Computed values

When CuH₂Pd₃ (R3̄m) is calculated with r²SCAN, the calculated bandgap is 0.00 eV. We ran r2SCAN+rVV10 on Mo₂O₈RbSb (Cc) and found that its heat of formation is -2.05 eV atom⁻¹. We ran r2SCAN, for the best-conducting or the mean polarisation on BaCaNb2O6 (Imm2) and found that its first plasmon energy E_p (best-conducting or mean polarisation) is 2.07 eV. We ran self-consistent phonons (a learned potential corrected by r2SCAN+rVV10, on DFT's structure as the potential relaxed it when warm) on hexagonal Rb3Sb (P63/mmc) and found that its σ^A (300 K, SCPH, r²SCAN+rVV10-corrected ML potential) is 0.35. When O₆PbV₂ (C2/m) is calculated with r²SCAN, the electron density-of-states effective mass is 12.23 m_e, the electron effective mass in the lightest direction is 4.24 m_e, the maximum directional electron effective mass is 26.27 m_e, the splitting between the lowest and next conduction bands at the conduction band minimum is 0.34 eV, the valence-band DOS effective mass is 5.00 m_e and the smallest principal effective mass of holes is 1.83 m_e. We ran PBEsol on Th2BeAlSi2 (Imm2) and found that its ρ(300 K) is 18.6 micro-ohm cm. We ran r2SCAN+rVV10 on CsNO₂ (Amm2) and found that its magnetic moment is 0.00 μB/atom. When AgCdPS₄ (I4̄) is calculated with r2SCAN+rVV10, the volume per atom is 23.8 Å^3/atom.